Computed values

We ran r2SCAN+rVV10 on Hf0.5Zr0.5O2 in the polar orthorhombic Pca2_1 structure doped with Sn at 6.25% of cation sites and containing uncompensated O vacancies at 1.56% of O sites (stress-free, one quasi-random Hf15Zr15Sn2O63 cell, uniform polarization reversal with oxygen crossing the cation planes, through Pbcm) (remark: this method missed its lab check; real films switch at far lower fields) and found that its theoretical intrinsic coercivity from the steepest slope of the polarization-reversal path, forward is 14.2 MV/cm and its ideal coercive field from the steepest point of the switching energy profile, backward is 14.1 MV/cm.